Simulation summary

Calculations on Zr$_4$GaB in P4/mcc, #124 with v2-sregTM yield an electronic DOS in a window of about ±0.4 eV centered on the Fermi energy of 1.068 states/eV per atom. Calculations on NaRuFeP₂ in F222 (F222 order) with DFT-PBEsol (remark: doubtful: it relaxed to a cell whose proportions differ from the given one's by over 8%) yield an electronic DOS in a window of about ±0.4 eV centered on the Fermi energy of 0.527 states/eV per atom and a relative energy E$_{rel}$ (reference: I-4m2 ordering) of -11.54 meV/atom. Calculations on SnW$_3$Se$_8$ in Imm2, #44 with rev-vdW-DF2 yield an electronic DOS in a window of about ±0.4 eV centered on the Fermi energy of 0.244 states/eV per atom. Calculations on Cu2GeS3 in Cm (Imm2 order) with DFT-PBEsol (remark: doubtful: it relaxed to a cell whose proportions differ from the given one's by over 8%) yield an electronic DOS in a window of about ±0.4 eV centered on the Fermi energy of 0.137 states/eV per atom. With DFT-HSE06, we obtain for HfZr$_2$Ni$_4$Ge$_4$ in Immm, #71 an electronic DOS in a window of about ±0.4 eV centered on the Fermi energy of 0.298 states/eV per atom. Calculations on Sc$_5$Ge$_3$ in P6$_3$/mcm, #193 with DFT-PBEsol yield an electronic DOS in a window of about ±0.4 eV centered on the Fermi energy of 0.671 states/eV per atom. Calculations on Pb$_2$CdSnTe$_4$ in Cccm, #66 (+1.6% strain applied along the [100] axis) with mBEEF yield an electronic DOS in a window of about ±0.4 eV centered on the Fermi energy of 0.096 states/eV per atom. Calculations on Fe$_7$Co$_5$PtNi in P4mm, #99 (under 20 GPa) with revTPSS yield an electronic DOS in a window of about ±0.4 eV centered on the Fermi energy of 0.837 states/eV per atom, a spin polarization near the Fermi level of -64.20 % and a highest spin magnetic moment among all atomic sites of 2.785 μ_B. With DFT-r2SCAN, we obtain for Cu3TeF8 in C222 an electronic DOS in a window of about ±0.4 eV centered on the Fermi energy of 0.321 states/eV per atom, a spin polarization near the Fermi level of -95.51 % and a highest spin magnetic moment among all atomic sites of 0.349 μ_B. Calculations on LaCeCu$_2$Sn$_2$ in P-6m2, #187 with DFT-HSE06 yield an electronic DOS in a window of about ±0.4 eV centered on the Fermi energy of 0.247 states/eV per atom, a spin polarization near the Fermi level of 13.41 % and a highest spin magnetic moment among all atomic sites of 1.017 μ_B. With SCAN, we obtain for Sc$_2$GeTe in P6$_3$/mmc, #194 an electronic DOS in a window of about ±0.4 eV centered on the Fermi energy of 0.218 states/eV per atom. With DFT-PBEsol, we obtain for BaSrGa$_6$AlIn in Imm2, #44 ((010) plane strained biaxially by -1%) (remark: doubtful) an electronic DOS in a window of about ±0.4 eV centered on the Fermi energy of 0.307 states/eV per atom and a strain-induced change in total energy of 1.090 meV/atom. Calculations on Li$_7$Mn$_5$O$_{12}$ in P2/m, #10 (under biaxial strain of -3% in the (100) plane, other dimensions fixed) with OFR2 yield an electronic DOS in a window of about ±0.4 eV centered on the Fermi energy of 0.214 states/eV per atom, a spin polarization near the Fermi level of -99.87 % and a highest spin magnetic moment among all atomic sites of 2.296 μ_B. With DFT (LDA), we obtain for VAg$_4$ in C2/m, #12 an electronic DOS in a window of about ±0.4 eV centered on the Fermi energy of 0.754 states/eV per atom and a highest spin magnetic moment among all atomic sites of 2.434 μ_B. With DFT (LDA), we obtain for Sn$_3$Ge$_2$C$_7$ in P3m1, #156 an electronic DOS in a window of about ±0.4 eV centered on the Fermi energy of 0.070 states/eV per atom. With DFT-HSE06, we obtain for Fe2Co7Pt3 in Cm an electronic DOS in a window of about ±0.4 eV centered on the Fermi energy of 0.315 states/eV per atom, a spin polarization near the Fermi level of -32.21 % and a highest spin magnetic moment among all atomic sites of 3.396 μ_B. Calculations on SrMnPtAs2 in F222 with DFT-r2SCAN yield an electronic DOS in a window of about ±0.4 eV centered on the Fermi energy of 0.440 states/eV per atom and a highest spin magnetic moment among all atomic sites of 3.642 μ_B. With DFT-PBEsol, we obtain for Ti$_8$Co$_6$PdPt in P2/m, #10 (remark: doubtful) an electronic DOS in a window of about ±0.4 eV centered on the Fermi energy of 1.210 states/eV per atom, a spin polarization near the Fermi level of 2.19 % and a highest spin magnetic moment among all atomic sites of 0.700 μ_B. With DFT-r2SCAN, we obtain for PdSn$_3$ in Cmce, #64 ((001) plane strained biaxially by -1%) an electronic DOS in a window of about ±0.4 eV centered on the Fermi energy of 0.348 states/eV per atom, a strain-induced change in total energy of 1.836 meV/atom and a mean in-plane normal stress in the tension-positive convention of -1.261 GPa. With DFT (LDA), we obtain for HfV in Pm-3m, #221 (two-up, two-down spin sequence) an electronic DOS in a window of about ±0.4 eV centered on the Fermi energy of 1.663 states/eV per atom and a highest spin magnetic moment among all atomic sites of 1.224 μ_B. Calculations on CeY$_3$Rh$_4$P$_4$ in C2, #5 with vdW-DF2 (remark: doubtful: the average over energy may be far from the value at the Fermi level itself, and can even change the other way) yield an electronic DOS in a window of about ±0.4 eV centered on the Fermi energy of 1.039 states/eV per atom. Calculations on Fe$_2$GaC in P-6m2, #187 (under biaxial strain of -3% in the (10-10) plane, other dimensions fixed) with DFT-PBEsol yield an electronic DOS in a window of about ±0.4 eV centered on the Fermi energy of 0.665 states/eV per atom, a highest spin magnetic moment among all atomic sites of 1.137 μ_B, a strain-induced change in total energy of 29.33 meV/atom and a mean in-plane normal stress in the tension-positive convention of -16.57 GPa. Calculations on SrIr$_2$In$_9$ in P6/mmm, #191 ((11-20) plane strained biaxially by -2.4%) with DFT (LDA) yield an electronic DOS in a window of about ±0.4 eV centered on the Fermi energy of 0.325 states/eV per atom. With rVV10, we obtain for Hf$_5$PbSe$_8$ in C2/m, #12 ((100) plane strained biaxially by +2%) an electronic DOS in a window of about ±0.4 eV centered on the Fermi energy of 0.535 states/eV per atom, a strain-induced change in total energy of 6.781 meV/atom and a mean in-plane normal stress in the tension-positive convention of 2.105 GPa. With r2SCAN+D3(BJ), we obtain for Mo$_2$Re$_2$S$_5$TeSe$_2$ in Pm, #6 (+1% strain applied along the [100] axis) an electronic DOS in a window of about ±0.4 eV centered on the Fermi energy of 0.414 states/eV per atom, a strain-induced change in total energy of 0.825 meV/atom and a uniaxial stress σ (positive in tension) of 1.253 GPa. With DFT-PBEsol, we obtain for HfZr$_3$Pb$_2$As$_2$ in P-3m1, #164 (P-3m1 ordering, 0% unlike pairs) an electronic DOS in a window of about ±0.4 eV centered on the Fermi energy of 0.631 states/eV per atom and a relative energy E$_{rel}$ (reference: P3m1 ordering) of 0.852 meV/atom. Calculations on Nb10Ge7 in P-31m with r2SCAN+SOC yield an electronic DOS in a window of about ±0.4 eV centered on the Fermi energy of 0.496 states/eV per atom. With HISS, we obtain for CrIr$_3$ in Cmcm, #63 (remark: doubtful: a missing or small moment may come from starting with too little spin, or none) an electronic DOS in a window of about ±0.4 eV centered on the Fermi energy of 0.619 states/eV per atom. With DFT-PBEsol, we obtain for FePd$_2$Zn in I4/mmm, #139 (90-degree spiral spin configuration) an electronic DOS in a window of about ±0.4 eV centered on the Fermi energy of 0.824 states/eV per atom, a highest spin magnetic moment among all atomic sites of 3.093 μ_B and a total energy with respect to the ferromagnetically initialised state of 94.36 meV per Fe atom. Calculations on Ti3VC2P2 in P-3m1 with DFT (LDA) yield an electronic DOS in a window of about ±0.4 eV centered on the Fermi energy of 0.459 states/eV per atom. Calculations on TiSn2 in Fddd with DFT-PBEsol yield an electronic DOS in a window of about ±0.4 eV centered on the Fermi energy of 0.756 states/eV per atom, a Hill shear modulus of 38.57 GPa, a Young's modulus (Voigt–Reuss–Hill average) of 99.93 GPa, a Poisson's ratio (Voigt–Reuss–Hill average) of 0.295, a v$_L$ (polycrystal) of 4.266 km s⁻¹ and a shear sound speed (polycrystalline) of 2.299 km s⁻¹. Calculations on Sr$_2$NiO$_2$Cl$_2$ in I4/mmm, #139 (FM) with DFT-r2SCAN yield an electronic DOS in a window of about ±0.4 eV centered on the Fermi energy of 0.244 states/eV per atom, a spin polarization near the Fermi level of -58.71 % and a highest spin magnetic moment among all atomic sites of 1.034 μ_B.